| compound | case | theory | remark | Ti 2p3/2 core-level binding energy (CLBE, Fermi-level reference, aligned to one measured peak) [eV] |
|---|---|---|---|---|
| pristine (001) facet of C54-type TiSi2 | surface Ti atom (bonded to 8 Si, and to C of the adsorbate; level with the adsorbate-free surface's top heavy atom; one of 2 alike) beside intact adsorbed C2H4, surface coverage 0.64 nm⁻² | RPBE ΔSCF on r2SCAN+rVV10 geometries | its lab check passed, but had no case like this; the thin slab distorts; the surface is metastable, as it has a lower form; its calibration, in a metal, may not carry over | 453.75 |
| TiN(111), with a full layer of O in the places of the next N, and H on one O in three | surface Ti atom (bonded to 3 O, and to 3 O of the adsorbate; 0.9 Å above the adsorbate-free surface's top heavy atom) beside intact adsorbed O3, coverage 1.08 per nm² | r2SCAN ΔSCF on r2SCAN+rVV10 geometries | its lab check passed, but had no case like this; an idealized termination; its calibration, in a metal, may not carry over; at best metastable, as a reacted form is lower; a bond of the surface opens | 456.18 |